Computed values

Within r2SCAN on a learned potential's paths, Co migration by the interstitial mechanism in HoCo2Si2 [I4/mmm] (path: the easiest that leads in all three directions) is found to have a migration energy for three-dimensional diffusion of 2.72 eV.
Within DFT (r2SCAN), TiW5(010) surface [Cmmm, #65] (TiW-terminated, with 2 W beneath) is found to have a work function of 3.9 eV.